HSE06 gives Mg₂SiS₄ (P-3m1, #164) an a-axis length of 7.360 angstrom, a lattice parameter c of 5.939 angstrom, a ρ of 2.443 g/cc, a mean nearest-neighbour (NN) spacing of 2.259 angstrom, a shortest bond length from Mg to its first coordination sphere of 2.553 angstrom and a maximum distance from Mg to its first-shell neighbors of 2.698 angstrom.

rMGGAC predicts that MnNiS₂ (P-4m2, #115) has a DOS within ~0.2 eV of EF of 0.787 states/eV per atom and an avg. Fermi velocity vF of 2.261 10⁵ m/s.

r2SCAN gives Rb2K2CdBi2 (R-3m) (-1% biaxial strain in the (10-10) plane) (remark: doubtful) a hole conductivity effective mass (directional harmonic mean) of 1.243 m_e.

SevenNet-0 (machine-learned potential) gives Pd₄Ag₂Au (Immm, #71) a heat of formation of -0.05 eV/atom.